Computed values

At the r2SCAN+rVV10 level, ZrO2 + 3.12 at.% Ca (cation basis), orthorhombic Pbca, antipolar, with 1.56% of O sites empty to balance the dopant charge (ε_xx = ε_yy = +1% referred to the polar phase's (111) plane, this phase's own lowest-energy orientation, one SQS realization, Zr31CaO63) shows a mean Ca charge state from Bader partitioning, positive for electron loss of 1.59 e, a mean Zr charge state from Bader partitioning, positive for electron loss of 2.69 e and a mean O charge state from Bader partitioning, positive for electron loss of -1.35 e.
According to r2SCAN+rVV10, Hf0.5Zr0.5O2 + 3.12 at.% Ca (cation basis), orthorhombic Pbca, antipolar, with 1.56% of O sites empty to balance the dopant charge (ε_xx = ε_yy = 0% referred to the polar phase's (111) plane, this phase's own lowest-energy orientation, one SQS realization, Zr16Hf15CaO63) has a mean Ca charge state from Bader partitioning, positive for electron loss of 1.58 e, a mean Hf charge state from Bader partitioning, positive for electron loss of 2.73 e, a mean Zr charge state from Bader partitioning, positive for electron loss of 2.69 e and a mean O charge state from Bader partitioning, positive for electron loss of -1.36 e.